Computed values

| Compound | Space group | Case | Theory | Mean voltage for removing all the Li, by HSE06 [V] |
|---|---|---|---|---|
| LiMnO₄Si | No. 19 | element: Li | HSE06 | 4.63 |